Relaxed structures from a DFT study of atomic Cl adsorbed on Si-terminated NbSi2(10-12) precovered with 16.3 F per nm²

They can include metastable forms and reference structures, such as a clean host or a free molecule. Learned potentials proposed many of the starting structures, and made any amorphous part.

A slab (ClF25Nb27Si60), relaxed in rev-vdW-DF2 with the first 45 atoms held:
113
Lattice="14.3393 0 0 -4.658 10.7008 0 0 0 25" pbc="T T F"
Si 10.837 1.617 6
Si 6.56 2.243 6.037
Si -0.275 5.184 6
Si 9.787 5.81 6.037
Si 2.952 8.751 6
Si -1.325 9.377 6.037
Si 13.782 0.504 6.487
Si 2.67 4.071 6.487
Si 5.897 7.638 6.487
Nb 8.364 0.541 6.881
Si 4.105 1.081 6.863
Nb 11.592 4.108 6.881
Si 7.332 4.648 6.863
Nb 0.479 7.674 6.881
Si 10.559 8.215 6.863
Nb 0.284 2.986 7.313
Nb 3.511 6.553 7.313
Nb 6.738 10.12 7.313
Nb 1.702 0.082 7.744
Nb 4.929 3.648 7.744
Nb 8.156 7.215 7.744
Si 9.119 3.031 7.763
Si -1.993 6.598 7.763
Si 1.234 10.165 7.763
Si 12.238 1.901 8.138
Si 1.126 5.468 8.138
Si 4.353 9.035 8.138
Si 6.803 2.023 8.588
Si 2.526 2.649 8.626
Si 10.03 5.59 8.588
Si 5.753 6.216 8.626
Si -1.082 9.157 8.588
Si 8.981 9.783 8.626
Si 9.748 0.911 9.076
Si -1.364 4.478 9.076
Si 1.863 8.045 9.076
Nb 4.331 0.947 9.47
Si 0.071 1.487 9.451
Nb 7.558 4.514 9.47
Si 3.298 5.054 9.451
Nb 10.785 8.081 9.47
Si 6.525 8.621 9.451
Nb 10.589 3.393 9.901
Nb -0.523 6.96 9.901
Nb 2.704 10.526 9.901
Nb 11.993 0.526 10.339
Si 5.124 3.405 10.329
Nb 0.889 4.069 10.341
Si 8.316 7.007 10.343
Nb 4.097 7.64 10.365
Si -2.787 10.534 10.355
Si 8.209 2.298 10.749
Si 11.422 5.874 10.772
Si 0.31 9.428 10.772
Si 1.674 6.505 11.046
Si 9.24 9.615 11.131
Si 2.801 2.446 11.17
Si 6.013 6.106 11.231
Si 4.942 10.209 11.206
Si 12.837 3.115 11.26
Si 8.985 4.942 11.638
Si 5.747 1.336 11.667
Si -2.153 8.443 11.664
Nb 0.362 1.344 11.966
Nb 3.61 4.867 11.975
Nb 6.812 8.578 11.986
Si 10.319 1.928 12.129
Si 2.39 9.252 12.137
Si -0.816 5.522 12.164
Nb 6.69 3.851 12.397
Nb 9.839 7.423 12.409
Nb 3.437 0.23 12.464
Nb 7.963 0.849 12.93
Nb 11.142 4.42 12.948
Nb 0.084 7.971 12.909
Si 12.391 0.914 13.013
Si 1.291 4.379 13.044
Si 2.719 7.103 13.027
Si 3.484 2.492 13.623
F 0.785 2.829 13.582
F 7.742 7.317 13.587
F 7.319 10.056 13.631
F 4.823 3.668 13.736
F 5.382 8.45 13.686
F 9.681 9.031 14.076
Si -3.962 10.571 14.054
Si 7.035 5.79 14.182
Si 4.403 9.629 14.425
F -2.43 10.045 14.443
Si 8.072 3.248 14.537
Si -2.98 6.943 14.546
F 9.557 4.016 14.65
F -1.425 7.591 14.555
Si 0.243 10.635 14.585
F 6.446 0.584 14.685
Si 12.273 2.704 14.662
Si 1.51 5.896 14.814
F 5.621 6.208 14.805
F 8.711 1.731 14.861
F 0.673 9.03 14.878
F 11.781 5.405 14.998
F 2.946 2.812 15.106
F 3.41 8.637 15.236
F -0.729 3.266 15.374
F 0.218 0.414 15.48
F 8.017 5.912 15.455
F 5.394 10.091 15.59
F 2.79 5.62 15.738
F 0.368 6.222 15.887
F 10.831 7.521 15.935
F 4.368 0.326 16.038
F 7.34 3.409 15.955
Cl 11.292 2 16.327

A slab (ClF25Nb27Si60), relaxed in rev-vdW-DF2 with the first 45 atoms held:
113
Lattice="14.3393 0 0 -4.658 10.7008 0 0 0 25" pbc="T T F"
Si 10.837 1.617 6
Si 6.56 2.243 6.037
Si -0.275 5.184 6
Si 9.787 5.81 6.037
Si 2.952 8.751 6
Si -1.325 9.377 6.037
Si 13.782 0.504 6.487
Si 2.67 4.071 6.487
Si 5.897 7.638 6.487
Nb 8.364 0.541 6.881
Si 4.105 1.081 6.863
Nb 11.592 4.108 6.881
Si 7.332 4.648 6.863
Nb 0.479 7.674 6.881
Si 10.559 8.215 6.863
Nb 0.284 2.986 7.313
Nb 3.511 6.553 7.313
Nb 6.738 10.12 7.313
Nb 1.702 0.082 7.744
Nb 4.929 3.648 7.744
Nb 8.156 7.215 7.744
Si 9.119 3.031 7.763
Si -1.993 6.598 7.763
Si 1.234 10.165 7.763
Si 12.238 1.901 8.138
Si 1.126 5.468 8.138
Si 4.353 9.035 8.138
Si 6.803 2.023 8.588
Si 2.526 2.649 8.626
Si 10.03 5.59 8.588
Si 5.753 6.216 8.626
Si -1.082 9.157 8.588
Si 8.981 9.783 8.626
Si 9.748 0.911 9.076
Si -1.364 4.478 9.076
Si 1.863 8.045 9.076
Nb 4.331 0.947 9.47
Si 0.071 1.487 9.451
Nb 7.558 4.514 9.47
Si 3.298 5.054 9.451
Nb 10.785 8.081 9.47
Si 6.525 8.621 9.451
Nb 10.589 3.393 9.901
Nb -0.523 6.96 9.901
Nb 2.704 10.526 9.901
Nb 11.984 0.504 10.264
Si 5.11 3.397 10.345
Nb 0.872 4.04 10.27
Si 8.315 6.987 10.345
Nb 4.093 7.611 10.349
Si -2.773 10.559 10.421
Si 11.409 5.882 10.719
Si 8.189 2.303 10.771
Si 0.336 9.426 10.878
Si 1.678 6.506 11.037
Si 2.759 2.409 11.248
Si 12.859 3.079 11.17
Si 5.994 6.026 11.197
Si 9.22 9.612 11.16
Si 4.954 10.154 11.21
Si 8.955 4.931 11.643
Si 5.757 1.324 11.694
Si -2.107 8.469 11.679
Nb 0.264 1.361 12.032
Nb 3.566 4.895 11.976
Nb 6.802 8.515 11.976
Si 10.353 1.814 12.071
Si -0.816 5.452 12.078
Si 2.515 9.172 12.092
Nb 6.693 3.826 12.441
Nb 9.864 7.409 12.391
Nb 3.483 0.262 12.573
Si 12.308 0.063 12.817
Nb 11.137 4.416 12.824
Nb 8.013 0.795 12.928
Si 1.227 4.378 12.869
Nb 0.169 7.766 13.004
Si 2.727 7.047 13.069
Si 12.344 2.238 13.596
F 0.648 2.944 13.62
F 4.587 3.814 13.608
F 7.768 7.288 13.57
F 5.456 8.394 13.72
F 9.812 8.955 14.123
Si -3.951 10.553 14.11
Si 7.096 5.751 14.204
Si 3.901 2.289 14.266
Si 4.589 9.678 14.415
Si 11.367 6.73 14.519
F -2.378 10.109 14.465
Si 8.165 3.209 14.572
F 9.705 3.902 14.573
F -1.491 7.528 14.571
Si 0.381 10.479 14.636
F 6.593 0.394 14.709
F 0.885 8.902 14.816
F 8.809 1.681 14.852
F 11.944 5.199 14.86
F 5.745 6.189 14.937
F 2.701 2.907 15.123
F 12.537 2.294 15.191
Si 1.057 6.227 15.335
F 5.101 2.334 15.355
F 0.395 4.745 15.371
F 8.191 5.858 15.385
F 3.658 8.818 15.408
F 5.745 10.248 15.377
F 0.227 0.329 15.553
F 2.61 5.949 15.682
F 10.784 7.164 15.935
F 7.615 3.416 16.056
F -0.189 10.638 16.121
Cl 0.307 7.105 17.037

A slab (ClF25Nb27Si60), relaxed in rev-vdW-DF2 with the first 45 atoms held:
113
Lattice="14.3393 0 0 -4.658 10.7008 0 0 0 25" pbc="T T F"
Si 10.837 1.617 6
Si 6.56 2.243 6.037
Si -0.275 5.184 6
Si 9.787 5.81 6.037
Si 2.952 8.751 6
Si -1.325 9.377 6.037
Si 13.782 0.504 6.487
Si 2.67 4.071 6.487
Si 5.897 7.638 6.487
Nb 8.364 0.541 6.881
Si 4.105 1.081 6.863
Nb 11.592 4.108 6.881
Si 7.332 4.648 6.863
Nb 0.479 7.674 6.881
Si 10.559 8.215 6.863
Nb 0.284 2.986 7.313
Nb 3.511 6.553 7.313
Nb 6.738 10.12 7.313
Nb 1.702 0.082 7.744
Nb 4.929 3.648 7.744
Nb 8.156 7.215 7.744
Si 9.119 3.031 7.763
Si -1.993 6.598 7.763
Si 1.234 10.165 7.763
Si 12.238 1.901 8.138
Si 1.126 5.468 8.138
Si 4.353 9.035 8.138
Si 6.803 2.023 8.588
Si 2.526 2.649 8.626
Si 10.03 5.59 8.588
Si 5.753 6.216 8.626
Si -1.082 9.157 8.588
Si 8.981 9.783 8.626
Si 9.748 0.911 9.076
Si -1.364 4.478 9.076
Si 1.863 8.045 9.076
Nb 4.331 0.947 9.47
Si 0.071 1.487 9.451
Nb 7.558 4.514 9.47
Si 3.298 5.054 9.451
Nb 10.785 8.081 9.47
Si 6.525 8.621 9.451
Nb 10.589 3.393 9.901
Nb -0.523 6.96 9.901
Nb 2.704 10.526 9.901
Nb 11.982 0.517 10.329
Si 5.114 3.395 10.345
Nb 0.894 4.063 10.325
Si 8.318 6.982 10.351
Nb 4.096 7.626 10.363
Si -2.766 10.572 10.393
Si 11.406 5.874 10.736
Si 8.21 2.31 10.795
Si 0.296 9.436 10.779
Si 1.675 6.492 11.022
Si 9.262 9.598 11.128
Si 12.815 3.067 11.191
Si 6.007 6.044 11.205
Si 4.944 10.196 11.218
Si 2.786 2.417 11.252
Si 5.742 1.333 11.705
Si 8.973 4.906 11.676
Si -2.155 8.463 11.671
Nb 3.599 4.905 11.941
Nb 0.316 1.331 11.987
Nb 6.821 8.573 11.96
Si 10.367 1.893 12.123
Si -0.829 5.515 12.092
Si 2.386 9.252 12.114
Nb 6.683 3.838 12.445
Nb 9.86 7.396 12.421
Nb 3.477 0.235 12.555
Si 12.473 0.12 12.891
Nb 7.976 0.804 12.946
Nb 11.202 4.448 12.886
Nb 0.085 7.923 12.887
Si 1.158 4.382 12.982
Si 2.732 7.119 12.985
F 0.58 2.91 13.625
F 4.557 3.803 13.61
F 7.765 7.322 13.569
F 5.435 8.392 13.656
F 9.747 9.005 14.139
Si -3.972 10.588 14.073
Si 3.935 2.224 14.228
Si 7.104 5.783 14.183
F 12.444 3.149 14.275
Si 11.655 1.675 14.389
Si 4.458 9.576 14.376
F -2.427 10.101 14.496
Si 8.099 3.234 14.595
F 9.67 3.867 14.612
Si -2.968 6.925 14.552
F -1.408 7.561 14.555
F 6.54 0.263 14.738
Si 1.638 5.864 14.73
Si 0.33 10.352 14.657
F 8.66 1.669 14.909
F 11.807 5.369 14.929
F 5.77 6.23 14.944
F 0.781 8.75 14.886
F 2.695 2.778 15.085
F 3.506 8.593 15.243
F 5.123 2.293 15.327
F 8.224 5.88 15.348
F 0.195 0.455 15.493
F 5.524 10.027 15.493
F 2.916 5.515 15.631
F 0.503 6.107 15.839
F 10.878 7.449 15.974
F 7.564 3.481 16.081
F -0.244 10.575 16.133
Cl 11.379 1.743 16.406

A slab (ClF25Nb27Si60), relaxed in rev-vdW-DF2 with the first 45 atoms held:
113
Lattice="14.3393 0 0 -4.658 10.7008 0 0 0 25" pbc="T T F"
Si 10.837 1.617 6
Si 6.56 2.243 6.037
Si -0.275 5.184 6
Si 9.787 5.81 6.037
Si 2.952 8.751 6
Si -1.325 9.377 6.037
Si 13.782 0.504 6.487
Si 2.67 4.071 6.487
Si 5.897 7.638 6.487
Nb 8.364 0.541 6.881
Si 4.105 1.081 6.863
Nb 11.592 4.108 6.881
Si 7.332 4.648 6.863
Nb 0.479 7.674 6.881
Si 10.559 8.215 6.863
Nb 0.284 2.986 7.313
Nb 3.511 6.553 7.313
Nb 6.738 10.12 7.313
Nb 1.702 0.082 7.744
Nb 4.929 3.648 7.744
Nb 8.156 7.215 7.744
Si 9.119 3.031 7.763
Si -1.993 6.598 7.763
Si 1.234 10.165 7.763
Si 12.238 1.901 8.138
Si 1.126 5.468 8.138
Si 4.353 9.035 8.138
Si 6.803 2.023 8.588
Si 2.526 2.649 8.626
Si 10.03 5.59 8.588
Si 5.753 6.216 8.626
Si -1.082 9.157 8.588
Si 8.981 9.783 8.626
Si 9.748 0.911 9.076
Si -1.364 4.478 9.076
Si 1.863 8.045 9.076
Nb 4.331 0.947 9.47
Si 0.071 1.487 9.451
Nb 7.558 4.514 9.47
Si 3.298 5.054 9.451
Nb 10.785 8.081 9.47
Si 6.525 8.621 9.451
Nb 10.589 3.393 9.901
Nb -0.523 6.96 9.901
Nb 2.704 10.526 9.901
Nb 11.981 0.512 10.326
Si 5.114 3.399 10.345
Nb 0.89 4.061 10.319
Si 8.318 6.981 10.35
Nb 4.095 7.629 10.357
Si -2.765 10.568 10.396
Si 11.419 5.874 10.74
Si 8.211 2.308 10.795
Si 0.299 9.433 10.812
Si 1.671 6.496 11.024
Si 9.26 9.594 11.123
Si 12.809 3.057 11.191
Si 6.008 6.046 11.204
Si 4.944 10.191 11.217
Si 2.784 2.418 11.256
Si 5.743 1.333 11.703
Si 8.98 4.905 11.673
Si -2.138 8.463 11.678
Nb 0.311 1.32 11.982
Nb 3.594 4.905 11.96
Nb 6.823 8.572 11.96
Si 10.368 1.892 12.123
Si -0.811 5.494 12.097
Si 2.419 9.232 12.097
Nb 6.689 3.839 12.442
Nb 9.867 7.396 12.418
Nb 3.472 0.242 12.564
Si 12.472 0.117 12.892
Nb 7.979 0.799 12.943
Si 1.195 4.279 12.94
Nb 11.21 4.447 12.89
Nb 0.136 7.882 12.924
Si 2.761 7.113 12.975
F 0.595 2.836 13.631
F 4.586 3.809 13.603
F 7.768 7.317 13.566
F 5.448 8.395 13.661
F 9.742 8.996 14.14
Si -3.978 10.577 14.068
Si 3.934 2.244 14.238
Si 7.106 5.779 14.185
F 12.454 3.151 14.279
Si 11.661 1.679 14.39
Si 4.457 9.572 14.372
F -2.432 10.1 14.498
Si 8.097 3.226 14.595
F 9.667 3.854 14.609
Si -2.984 6.926 14.561
F -1.432 7.564 14.572
F 6.537 0.261 14.731
Si 1.242 5.878 14.658
Si 0.323 10.357 14.668
F 8.654 1.66 14.909
F 11.752 5.359 14.93
F 5.77 6.221 14.944
F 0.769 8.763 14.934
F 2.723 2.862 15.093
F 3.499 8.584 15.221
F 5.131 2.3 15.327
F 8.226 5.876 15.349
F 0.188 0.455 15.483
F 5.509 10.029 15.5
F 2.526 5.825 15.628
F 0.059 5.647 15.726
F 10.851 7.447 15.981
F 7.562 3.476 16.08
F -0.253 10.609 16.139
Cl 11.372 1.748 16.404

A slab (F25Nb27Si60), relaxed in rev-vdW-DF2 with the first 45 atoms held:
112
Lattice="14.3393 0 0 -4.658 10.7008 0 0 0 25" pbc="T T F"
Si 10.837 1.617 6
Si 6.56 2.243 6.037
Si -0.275 5.184 6
Si 9.787 5.81 6.037
Si 2.952 8.751 6
Si -1.325 9.377 6.037
Si 13.782 0.504 6.487
Si 2.67 4.071 6.487
Si 5.897 7.638 6.487
Nb 8.364 0.541 6.881
Si 4.105 1.081 6.863
Nb 11.592 4.108 6.881
Si 7.332 4.648 6.863
Nb 0.479 7.674 6.881
Si 10.559 8.215 6.863
Nb 0.284 2.986 7.313
Nb 3.511 6.553 7.313
Nb 6.738 10.12 7.313
Nb 1.702 0.082 7.744
Nb 4.929 3.648 7.744
Nb 8.156 7.215 7.744
Si 9.119 3.031 7.763
Si -1.993 6.598 7.763
Si 1.234 10.165 7.763
Si 12.238 1.901 8.138
Si 1.126 5.468 8.138
Si 4.353 9.035 8.138
Si 6.803 2.023 8.588
Si 2.526 2.649 8.626
Si 10.03 5.59 8.588
Si 5.753 6.216 8.626
Si -1.082 9.157 8.588
Si 8.981 9.783 8.626
Si 9.748 0.911 9.076
Si -1.364 4.478 9.076
Si 1.863 8.045 9.076
Nb 4.331 0.947 9.47
Si 0.071 1.487 9.451
Nb 7.558 4.514 9.47
Si 3.298 5.054 9.451
Nb 10.785 8.081 9.47
Si 6.525 8.621 9.451
Nb 10.589 3.393 9.901
Nb -0.523 6.96 9.901
Nb 2.704 10.526 9.901
Nb 11.987 0.51 10.328
Si 5.122 3.407 10.331
Si 8.317 7.002 10.344
Nb 0.885 4.063 10.366
Nb 4.094 7.64 10.362
Si -2.777 10.537 10.355
Si 8.208 2.304 10.756
Si 11.43 5.879 10.752
Si 0.312 9.425 10.8
Si 1.667 6.503 11.052
Si 9.251 9.606 11.119
Si 2.802 2.44 11.168
Si 6.001 6.089 11.223
Si 4.943 10.193 11.214
Si 12.822 3.085 11.27
Si 8.975 4.94 11.638
Si 5.742 1.335 11.67
Si -2.135 8.45 11.668
Nb 0.378 1.325 11.969
Nb 3.596 4.849 12.003
Nb 6.806 8.541 11.987
Si 10.33 1.933 12.128
Si -0.817 5.531 12.146
Si 2.415 9.256 12.132
Nb 6.685 3.844 12.407
Nb 9.851 7.42 12.403
Nb 3.422 0.248 12.485
Si 12.476 0.668 12.913
Nb 7.971 0.856 12.933
Nb 11.151 4.468 12.916
Nb 0.124 7.941 12.943
Si 2.755 7.116 12.998
Si 1.259 4.276 13.051
Si 3.417 2.512 13.649
F 7.738 7.278 13.59
F 0.58 2.841 13.724
F 4.79 3.684 13.717
F 5.383 8.464 13.705
F 7.407 9.897 13.667
F 9.76 9.01 14.087
Si -3.925 10.573 14.053
Si 11.876 2.431 14.225
Si 6.99 5.78 14.2
Si 4.437 9.677 14.433
F -2.402 10.071 14.501
Si 8.069 3.262 14.555
Si -2.973 6.897 14.559
F -1.449 7.599 14.589
Si 0.257 10.663 14.593
F 6.469 0.602 14.68
F 9.524 4.074 14.694
Si 1.196 5.925 14.723
F 5.552 6.203 14.766
F 8.771 1.765 14.86
F 0.676 9.062 14.903
F 11.797 5.349 14.971
F 2.933 2.843 15.151
F 3.466 8.728 15.304
F 0.199 0.441 15.452
F 7.911 5.917 15.513
F 5.481 10.213 15.523
F 2.489 5.906 15.686
F 11.5 2.144 15.758
F 0.017 5.753 15.805
F 10.796 7.427 15.95
F 4.401 0.38 16.047
F 7.313 3.374 15.963
